First-principles data

ordered W0.5Mo0.5Te2 (space group #187), neutral antisite tellurium on the molybdenum sublattice (TeMo), 24-atom cell | rev-vdW-DF2 | mean outward shift of the defect site's first shell of neighbours: 0.288 Å | largest shift of a host atom: 0.658 Å
MnVO4 (space group #65), neutral manganese-site vacancy (v_Mn), 24-atom cell | DFT-PBEsol | mean outward shift of the defect site's first shell of neighbours: 0.147 Å | largest shift of a host atom: 0.263 Å
ordered Na0.5Li0.5NbO3 (space group #146), neutral lithium-site vacancy (VLi), 40-atom cell | DFT-PBEsol | mean outward shift of the defect site's first shell of neighbours: 0.116 Å | largest shift of a host atom: 0.154 Å
ordered W0.5Mo0.5Si2 (space group #12), neutral antisite molybdenum on the tungsten sublattice (MoW), 36-atom cell | DFT-PBEsol | mean outward shift of the defect site's first shell of neighbours: -0.003 Å | largest shift of a host atom: 0.005 Å